DFT results

compound, space group, case, method, remark, solution energy without ZPE correction [eV], zero-point-corrected energy of solution ΔE_sol [eV]
orthorhombic Ni2Si (dinickel silicide), No. 62, "H trapped at a vacancy of Si, H coordinated by 5 Ni, vacancy formation energy included, H referenced to H2 gas and removed Si to elemental Si", r2SCAN, not checked against measurements, 1.89, 1.89